Task: estimate the SevenNet-l3i5 (machine-learned potential) result for ordered Zr0.5Ti0.5O2 in I-4m2, No. 119 ([110] axis strained by +1%, remaining dimensions unchanged).
Answer: lowest zone-center optical phonon frequency (negative if imaginary) -183.6 cm-1

Q: What does MACE-MPA-0 (machine-learned potential) give for Ta3VC2 in P6_3/mmc, No. 194?
A: The lowest zone-center optical phonon frequency (negative if imaginary) is 26.37 cm-1.

Q: What does PET-OMat-S (machine-learned potential) give for TiMo2CrB4 in Amm2?
A: The lowest zone-center optical phonon frequency (negative if imaginary) is 194.9 cm-1.

Q: What does PET-OMat-S (machine-learned potential) give for FeCo2Pd in P4mm, No. 99?
A: The lowest zone-center optical phonon frequency (negative if imaginary) is 108.0 cm-1.

Q: What does DFT-PBE give for ordered CdSe0.5Te0.5 in R3m, No. 160?
A: The lowest zone-center optical phonon frequency (negative if imaginary) is 30.48 cm-1.

Q: What does GFN1-xTB (tight binding) give for Si2GeN4 in P2_1/m, No. 11?
A: The lowest zone-center optical phonon frequency (negative if imaginary) is 110.7 cm-1.

Task: estimate the MACE-MPA-0+D3(BJ) (machine-learned potential) result for titanium orthosilicate in Cmmm, No. 65 (+1% isotropic strain within the (001) plane).
Answer: lowest zone-center optical phonon frequency (negative if imaginary) 179.2 cm-1

Q: What does PET-OMAD-S (machine-learned potential) give for PbIrPAs in P3m1, No. 156 (remark: doubtful: it relaxed to a cell whose proportions differ from the given one's by over 8%)?
A: The lowest zone-center optical phonon frequency (negative if imaginary) is 35.84 cm-1.

Task: estimate the DFT-PBE result for chalcopyrite copper indium selenide (P = 1 GPa).
Answer: lowest zone-center optical phonon frequency (negative if imaginary) 55.12 cm-1

Q: What does DFT (LDA) give for Ge2Sc2Te5 in P-3m1, No. 164?
A: The lowest zone-center optical phonon frequency (negative if imaginary) is 38.68 cm-1.

Task: estimate the SevenNet-l3i5 (machine-learned potential) result for ordered Ge0.25Si0.75 in P3m1, No. 156 (P = 2 GPa).
Answer: lowest zone-center optical phonon frequency (negative if imaginary) 105.0 cm-1

Q: What does EAM (force field) give for fluorite-type Al2Cu (-1% isotropic strain within the (001) plane)?
A: The lowest zone-center optical phonon frequency (negative if imaginary) is 321.3 cm-1.